* OH-terminated amorphous TiO2 (4.1 OH nm⁻²), reaction O-[C6H11]* + MoCl5 → O-MoCl4* + [C6H11]Cl at a full inhibitor layer of 3-hexyne (bound by hexyne + H* → C6H11*; 2.7 per nm²), 1.46 nm² cell: optB88-vdW//r2SCAN+rVV10 (remark: not checked against measurements; an unconfirmed saddle; one patch of a glass that a learned potential made) transition-state energy (relative to the separated reactants) 0.23 eV, activation barrier (from the adsorbed state) 1.24 eV
* N2H4(a) → 2 NH2(a) over Ru(10-15): optB88-vdW//rev-vdW-DF2 (remark: the same calculation in rev-vdW-DF2 missed its lab check) activation barrier from the adsorbed reactant 0.26 eV, energy of the transition state relative to the gas-phase reactant -1.74 eV
* Rh [Fm-3m], (111) cleavage through a layer of substitutional Mg on Rh sites, 4.0 Mg per nm² or 1 per 4 primitive cells of the plane, neutral cell, cut between atomic planes 2.19 Å apart, with Mg on the relaxed surface after cleaving: DFT-r2SCAN Bader charge of Mg 1.51 e, shortest Mg-Rh distance 2.707 Å, height of Mg above the outermost host atom 0.33 Å
* antipolar orthorhombic (Pbca) HfO2 with Al on 6.25% of the cation sites and compensating vacancies on 1.56% of the O sites, clamped to the polar phase's (111) plane at +1% biaxial strain, in its own lowest orientation, one quasi-random Hf30Al2O63 cell: r2SCAN+rVV10 (remark: not checked against measurements) shortest edge of the pseudocubic cell 5.007 Å, middle edge of the pseudocubic cell 5.036 Å, longest edge of the pseudocubic cell 5.221 Å